When HgSbP (space group P3m1) is calculated with r2SCAN meta-GGA (remark: doubtful: it relaxed to a cell whose proportions differ from the given one's by over 8%), the formation energy is 0.13 eV/atom.

We ran DFT-LDA on the (110) surface of YCuP (space group I41md) (4.1 Å film) and found that its work function is 3.56 eV.

When a substitutional P impurity at the Si site (site 1 of 3) in GeSi5C5Sn (space group P3) (1-in-15 replacement) is calculated with HSE06 hybrid DFT (remark: doubtful: it includes the strain energy of another functional's geometry), the substitution energy is 1.96 eV.

When a (101) film of Ti3Ir2Pt (~11 Å thick ({301} of the parent tetragonal lattice), outermost Ir replaced by Co) is calculated with GGA-PBEsol, the density of states within about 0.2 eV of the Fermi level is 0.887 states/eV per atom, the spin polarisation near the Fermi level is 6.32 % and the largest spin moment on one atom is 0.533 μB.

We ran HSE06 hybrid DFT on a Ti2NbIn(001) slab (space group Cmcm) (thickness t = 7.1 Å) and found that its calculated band gap is 0.00 eV.

We ran r2SCAN meta-GGA on a neutral Pd-on-Hf antisite in HfPdNiAl (space group P-3m1) (32-atom cell) and found that its density of states within about 0.4 eV of the Fermi level is 0.511 states/eV per atom.

We ran HSE06 hybrid DFT on Sn4PtS3Se7 (space group Cm) (remark: doubtful: differences from other cells or methods may come from unequal k-meshes, smearings or other settings) and found that its hole mass (harmonic mean over directions) is 0.607 m_e.

When RuNi2Cu (space group P-6m2) is calculated with r2SCAN meta-GGA, the density of states within about 0.4 eV of the Fermi level is 1.132 states/eV per atom.